Computed values

isolated system of one neutral boron atom and one neutral cadmium atom, pair energy minus the sum of the isolated-atom energies, lowest state found
functional: scalar-relativistic CCSD(T)
remark: not checked against measurements
pair interaction energy at an interatomic distance of 0.125 Å: 10927.3 eV
pair interaction energy at an interatomic distance of 0.15 Å: 7947.8 eV
pair interaction energy at an interatomic distance of 0.2 Å: 4707.0 eV
pair interaction energy at an interatomic distance of 0.25 Å: 2978.1 eV
pair interaction energy at an interatomic distance of 0.3 Å: 1956.6 eV
pair interaction energy at an interatomic distance of 0.35 Å: 1335.9 eV

isolated system of one neutral silicon atom and one neutral ruthenium atom, pair energy minus the sum of the isolated-atom energies, lowest state found
functional: scalar-relativistic PBE0
remark: not checked against measurements
pair interaction energy at an interatomic distance of 0.5 Å: 1156.8 eV
pair interaction energy at an interatomic distance of 0.6 Å: 659.3 eV
pair interaction energy at an interatomic distance of 0.7 Å: 400.5 eV
pair interaction energy at an interatomic distance of 0.8 Å: 251.2 eV
pair interaction energy at an interatomic distance of 0.9 Å: 157.8 eV
pair interaction energy at an interatomic distance of 1 Å: 97.29 eV